| compound | space group | system | method | electronic DOS in a window of about ±0.4 eV centered on the Fermi energy [states/eV per atom] |
|---|---|---|---|---|
| PdTa2Te6 | C2/m | neutral Ta vacancy, 27-atom cell | optB86b-vdW | 0.449 |